Calculated properties

* a 3-atom Ni cluster on monolayer 1T-PtSe2, lowest heaped or upright form: r2SCAN+rVV10 closest Ni···Ni contact within the cluster 2.23 Å, d_min to surface Se 2.27 Å, overall charge state of the cluster from Bader charge analysis 0.57 e, Hirshfeld-partitioned net spin moment on the supported cluster 2.3 Bohr magnetons, cluster–substrate binding energy excluding the relaxation of the detached cluster (positive = bound) 3.80 eV
* SiHCl₃* dissociation to SiCl₃* + H* over F-precovered (13.2 nm⁻²), Si-terminated C54-TiSi₂(111), slab cell with a surface area of 1.36 nm²: RPBE//rev-vdW-DF2 (remark: the barrier may be too high, as the path starts above the reactants' lowest state; the surface itself rearranges; counts from the reactant's rearranged layer; the top may be too high, as its layer is in a higher form than the reactant's; the search may have missed a lower arrangement of the layer; may include a further rebuilding of the surface; the layer is metastable) transition-state energy referenced to the vapor-phase reactant 3.02 eV
* CuAl₂ intermetallic [I4/mcm], Pd randomly substituted for Cu, Cu-site fraction 36%, overall site fraction 11.9/100: LDA on PBEsol geometries g(E_F), electronic density of states per atom at the Fermi level 0.38 states/(eV atom)
* CCHNH adsorbed on the Co/Si-terminated CoSi₂(110) surface: rev-vdW-DF2 shortest adsorbate-to-substrate C–Si bond distance 1.87 Å, shortest adsorbate-to-substrate N–Si bond distance 1.88 Å, shortest adsorbate-to-substrate N–Co bond distance 2.03 Å, r(C–C) within the adsorbate 1.36 Å, internal C-H bond length of the adsorbate 1.10 Å, internal C-N bond length of the adsorbate 1.44 Å
* hexagonal La₂O₃ [P-3m1], Co-for-La substitution, charge 0, spin 2, about Cs symmetry, nucleus: O with 1 Co at 1.95 Å and 3 La at 2.48 to 2.53 Å, 1.95 Å from the atom with the most spin: HSE atomic p spin population ρ_p (PAW sphere) 0.119 electrons
* amorphous InZnO_x (In/Zn = 1/1), O atom (neighbours Zn at 1.95 Å (which has 2 O), Zn at 1.98 Å (4 O), In at 2.10 Å (4 O), In at 2.39 Å (6 O); 3.16 Å from the defect) at an O vacancy holding one H (charge 0; as H on metal; the missing O was bonded to 1 In and 2 Zn; nearest metals Zn at 1.8 Å, Zn at 1.9 Å, In at 2.7 Å, Zn at 3.2 Å and Zn at 3.7 Å): r²SCAN (remark: a learned potential made the glass; this form is never the stable one in HSE06) l = 0 component of the spin population in the atom's PAW augmentation sphere 0.005 electrons, p-electron spin moment of the atom within its PAW sphere 0.048 electrons
* cubic In₂O₃ (space group Ia-3) in which Mn replaces 3.12% of the In atoms (9.5×10²⁰ cm⁻³), neutral dopant in a periodic supercell, site coordinated by 6 O, undoped r2SCAN lattice parameters, site symmetry 2, without SOC: HSE06 on r2SCAN geometries (remark: not checked against measurements; another form is close in energy, and other methods may prefer it; other states lie between the host-like edges) theoretical change in the gap between the host-like VBM and CBM on doping 0.048 eV, theoretical bandgap from the top of the filled bands to the bottom of the empty bands in the doped cell, on the sampled k-mesh 2.040 eV
* NiSi [Pnma], randomly placed F atoms on Si sites, 6.2 per 100 lattice sites, or 12% of the Si sites: r2SCAN on PBEsol geometries (remark: many defects may have changed form on relaxing; a cell changed shape, which a film might not allow) approximate percentage of the projected density of states at E_F on Ni atoms 83 %, approximate percentage of the projected density of states at E_F on Si atoms 14 %, approximate percentage of the projected density of states at E_F on F atoms 3 %
* an S vacancy with added 2 F near the interface of amorphous HfO2 on monolayer WS2, 1.5 Å into the monolayer WS2 from interface 1: TASK (remark: one site in one model; shallow levels aren't counted; includes a wider rearrangement of the stack) equilibrium charge state at E_F = E_VBM of monolayer WS₂ 2 e, most stable charge state for E_F at the CBM of single-layer WS₂ -1 e
* the reaction SiCl4* → SiCl3* + Cl* on Co/Si-terminated CoSi(100) precovered with 3.4 CO per nm², 1.17 nm² cell: harmonic transition-state theory on rev-vdW-DF2 (remark: this method missed its lab check on clean surfaces' barriers; DFT didn't follow the whole path; may be too fast, as any rise to the separated fragments isn't counted) log₁₀ of the forward rate constant k_f (s⁻¹) at 200 °C 7.6, log₁₀ of the forward rate constant k_f (s⁻¹) at 300 °C 8.5, log₁₀ of the forward rate constant k_f (s⁻¹) at 400 °C 9.1
* β-Si₃N₄(0001) surface with 6.0 NH₂ groups and 6.0 NH groups per nm², etch step (*N)2(*NH)TiF + HF(g) + H2O(g) → (*N)2TiF2···*NH2 + H2O(g) (HF adding across the Ti-N back bond (to *NH), with H2O as the proton's relay; Ti in place of the reacting Si atom), A_cell = 1.50 nm²: RPBE//r2SCAN+rVV10 (remark: not checked against measurements) energy change on co-adsorbing the two unreacted molecules (negative means bound) -0.68 eV
* ligand redistribution ReF₆(g) + AlH(CH₃)₂(g) → ReHF₅(g) + Al(CH₃)₂F(g): transition-state theory with Eckart tunneling on ωB97M-V//ωB97X-D3(BJ) (remark: not checked against measurements; overstated, as the saddle lies below the reactants; strong spin-orbit coupling is left out) log10 of the reaction efficiency k/k_coll at 100 °C in the high-pressure limit -5.0, log10 of the reaction efficiency k/k_coll at 200 °C in the high-pressure limit -5.2, log10 of the reaction efficiency k/k_coll at 300 °C in the high-pressure limit -5.2, log10 of the reaction efficiency k/k_coll at 400 °C in the high-pressure limit -5.3
* CuCl adsorbate on Al/Cu-terminated η2-CuAl(001) slab (axes b < c < a): r2SCAN+rVV10//rev-vdW-DF2 (remark: the same calculation in rev-vdW-DF2 missed its lab check on binding energies) harmonic-oscillator adsorption free energy at 10 Pa, 200 °C -2.67 eV, harmonic-oscillator adsorption free energy at 10 Pa, 300 °C -2.43 eV, harmonic-oscillator adsorption free energy at 10 Pa, 400 °C -2.19 eV
* α-CaF₂, complex of a F interstitial and a La-for-Ca substitution, ground-state configuration in each charge state: DD-r2SCAN (remark: not checked against measurements) lowest principal elastic dipole moment at charge 0 (positive sign: defect expands the lattice) 7.6 eV, intermediate principal elastic dipole component, charge 0 (sign convention: positive = expansive) 8.7 eV, P_1 in the 0 charge state (elastic dipole principal values ordered P_1 ≥ P_2 ≥ P_3, positive for dilatation of the crystal) 8.7 eV
* zincblende GaP, complex of a P vacancy and a Te-for-P substitution, charge +1, spin 1/2, about C1 symmetry, nucleus: P with 4 Ga at 2.35 to 2.36 Å, 5.91 Å from the atom with the most spin: HSE (remark: this charge is never the stable one; the isotropic part lacks core polarization) isotropic ³¹P hyperfine coupling constant 93.7 MHz, ³¹P anisotropic hyperfine coupling constant b (A∥ = a + 2b) 9.96 MHz
* sixth transition state in the aqueous cleavage of the Si-N bond of Si(NHSiH3)(NH2)2-NHSiH3 (a cluster model of silicon nitride) by two HF, 3 further explicit waters, etchant at 1 mol/L, its parts already together, associative path; at this point: Si-N breaks: B3LYP-D4/C-PCM distance between the central Si and the leaving N 2.487 Å, magnitude of the imaginary wavenumber 108 1/cm
* α-cristobalite SiO2(101) with 2.4 OSiMe3 and 2.4 OH per nm², reaction O-H* + ZnEt2 → O-ZnEt* + C2H6 (first ligand exchange), 1.63 nm² cell: transition-state theory on r2SCAN+rVV10 (remark: this method missed its lab check on barriers) log10 of the reaction rate per free site (s⁻¹) from the gas phase at 1 Torr and 100 °C -1.5, log10 of the reaction rate per free site (s⁻¹) from the gas phase at 1 Torr and 200 °C -1.4, log10 of the reaction rate per free site (s⁻¹) from the gas phase at 1 Torr and 300 °C -1.3, log10 of the reaction rate per free site (s⁻¹) from the gas phase at 1 Torr and 400 °C -1.1, log10 of the rate constant (s⁻¹) for reaction from the adsorbed state at 100 °C 1.8, log10 of the rate constant (s⁻¹) for reaction from the adsorbed state at 200 °C 4.0
* vacancy-compensated Al-doped Pca2₁ HfO₂, Al on 12.5% of cation sites and vacancies on 3.12% of O sites, (001) film, 0% biaxial strain, Hf₂₈Al₄O₆₂ SQS cell, homogeneous polarization switching via Pbcm with O crossing the cation planes: r2SCAN+rVV10 (remark: not checked against measurements; a more distorted form of the stress-free polar phase is lower) polarisation switching barrier 182.5 meV per formula unit, energy difference between the reversed and initial states at fixed dopant positions 17.5 meV per formula unit, half of the polarisation reversal 2P_s along the c-axis 87.0 μC cm⁻²
* non-crystalline In–Ga–Zn oxide with [In]:[Ga]:[Zn] = 1:3:2, O atom (bonded to 1 In, 1 Ga and 1 Zn; 2.55 Å from the defect) at interstitial H (charge -1; as a hydroxyl; nearest metals Zn at 2.4 Å, Zn at 2.4 Å, Zn at 2.4 Å, Ga at 2.6 Å and In at 2.7 Å): HSE06 on r2SCAN geometries (remark: such values missed their lab check; a learned potential made the glass; metals trap two of the electrons, and in HSE06 such forms are almost never as stable as charge +1; includes a lasting rearrangement of the glass) NQCC C_Q for ¹⁷O 5.56 MHz
* amorphous In-Ga-Zn oxide (In:Ga:Zn = 1:2:1), Ga atom (with a share of the trapped electrons; neighbours O at 1.85, 1.95 and 1.95 Å; nearest metal Ga at 2.46 Å; 6.24 Å from the defect) at interstitial H (charge -1; as a hydroxyl; nearest metals In at 2.7 Å, In at 2.9 Å, Ga at 3.1 Å, Ga at 3.2 Å and In at 3.2 Å): r²SCAN (remark: not checked against measurements; a learned potential made the glass; metals trap two of the electrons, and in HSE06 such forms are almost never as stable as charge +1; includes a lasting rearrangement of the glass; without the cell's charged background, about 0.2 eV higher per unit of positive charge; with the core hole its sign may differ) Ga 1s XPS binding energy shift (initial-state approximation) referenced to the mean of all Ga sites in the defect-free film -0.06 eV, defect-induced initial-state shift in the Ga 1s binding energy of the same atom -0.11 eV
* amorphous Ga-Zn oxide (Ga:Zn = 1:1), Ga atom (bonded to 4 O; 3.59 Å from the defect) at interstitial H (charge -1; as H on metal; nearest metals Ga at 1.6 Å, Zn at 1.7 Å, Zn at 2.7 Å, Ga at 2.7 Å and Ga at 3.2 Å): r²SCAN (remark: not checked against measurements; a learned potential made the glass; usually not the lowest form at this charge; includes a lasting rearrangement of the glass; without the cell's charged background, about 0.2 eV higher per unit of positive charge; with the core hole its sign may differ) Ga 1s XPS binding energy shift (initial-state approximation) referenced to the mean of all Ga sites in the defect-free film -0.01 eV, defect-induced initial-state shift in the Ga 1s binding energy of the same atom 0.12 eV
* dissociation of adsorbed RhCl(CO)₂ into adsorbed Rh(CO)₂ and adsorbed Cl on Si-terminated MnP-type RhSi(011) (axes b < a < c) precovered with 12.6 Si atoms/nm², slab cell with a surface area of 1.58 nm²: harmonic transition-state theory on optB88-vdW//rev-vdW-DF2 (remark: the same calculation in rev-vdW-DF2 missed its lab check on clean surfaces' barriers; the surface itself rearranges; an adsorbed state may be short-lived; it may split as it lands; the saddle has no imaginary mode on a rigid slab; the search may have missed a lower arrangement of the layer; the saddle is mainly another motion than the bond's breaking; may be too fast, as any rise to the separated fragments isn't counted) log₁₀ of the forward rate constant k_f (s⁻¹) at 200 °C 11.9, log₁₀ of the forward rate constant k_f (s⁻¹) at 300 °C 12.0, log₁₀ of the forward rate constant k_f (s⁻¹) at 400 °C 12.1
* single Pb adatom on 1L-MoTe₂: transition-state theory on HSE06//r2SCAN+rVV10 (remark: the same calculation in r2SCAN+rVV10 missed its lab check on barriers; the prefactor is assumed, and may be tenfold off) site-to-site jump frequency per path along the easiest direction at 25 °C 1.7e+11 s⁻¹
* zinc-blende SiGe [F-43m], P on Si's site next to a vacancy of Ge, an ordered alloy, net spin 0 μB at charge -1 and 1 μB at charge -2: HISS (remark: the same atoms are lower as another defect; this method missed its lab check) E(1-/2-) - E_VBM 1.25 eV, E_CBM - E(1-/2-) 0.10 eV
* HfO2 [Pca21], Al on Hf's site next to N on O's site, charge -1, spin 1/2, on the O site with 3 Hf at a mean 2.10 Å, about C1 symmetry, nucleus: O with 3 Hf at 2.02 to 2.16 Å, 2.69 Å from the atom with the most spin: HSE (remark: the electron may be partly the host's own) atomic p spin population ρ_p (PAW sphere) 0.034 electrons
* layered hexagonal (held flat) GaN with Zn on 8.33% of the cation sites and Sn on 8.33% of the cation sites, stress-free, one quasi-random Ga40Zn4Sn4N48 cell: HSE06 on r2SCAN+rVV10 geometries (remark: not checked against measurements) energy above the wurtzite phase 424.0 meV per formula unit
* single Cr atom on freestanding 1T-SnS₂ monolayer with two S vacancies at nearest sites on opposite faces: r2SCAN+rVV10 (remark: this method missed its lab check; a lower state that displaces an atom of the sheet isn't counted) adsorption energy at the most stable site, relative to the isolated atom (positive = bound) 3.61 eV, energy at the most stable site relative to bulk Cr 0.14 eV, energy of the most strongly bound site measured from the adatom state on the pristine sheet -0.41 eV
* aqueous oxidation of the Si-Si bond of SiH2(NH2)-SiH3 (a cluster model of silicon-rich nitride) by H2O2, with 3 more explicit water molecules and 1 mol dm⁻³ etchant, oxidation in more than one step, not the most favourable route found: PBE0-D3(BJ)/SMD//B3LYP-D4 (remark: this method missed its lab check; rough, as a constrained structure stands in for a saddle) largest free energy barrier at 25 °C measured from the reactants or any preceding minimum 65.0 kJ mol⁻¹
* Sn at the Σ5 (001) twist GB in fcc Ir, areal solute density 1/0.74 nm⁻²: r²SCAN (remark: not checked against measurements) solute energy at the most stable free-surface site on either side of the fracture, relative to substitutional solution in bulk Ir (negative = segregates) -2.95 eV
* V_O–H complex near the m-HfO₂(001)/a-SiO₂ interface, at a depth of 0.5 Å in monoclinic HfO₂ from interface 2: r²SCAN (remark: one site in one model; includes a wider rearrangement of the stack; not checked against measurements) binding energy (positive if bound) relative to interstitial H 3.2 Å into the amorphous SiO2 (Fermi level at mid-gap of monoclinic HfO2) 0.45 eV
* monoclinic ZrO₂ [P2₁/c], complex of a Ta-for-Zr substitution and a Mg-for-Zr substitution, charge -1, atom: O with 1 Ta at 1.99 Å, 1 Zr at 2.06 Å and 1 Mg at 2.12 Å, 2.0 Å from the defect: r²SCAN O Bader charge q (ground state) -1.27 e, Bader charge difference Δq of O (defective minus pristine crystal) 0.03 e
* S_O near the amorphous HfO₂/MoS₂ monolayer heterointerface, 5.5 Å into the amorphous HfO2 from interface 2, at a site bonded to 3 Hf, Fermi level at the VBM of monolayer MoS2, against orthorhombic S8 and O2 molecules: r2SCAN+rVV10 (remark: one site in one model; not checked against measurements) E_f (q = +3) 1.36 eV, E_f (q = +1) 3.75 eV, E_f (q = 0) 4.71 eV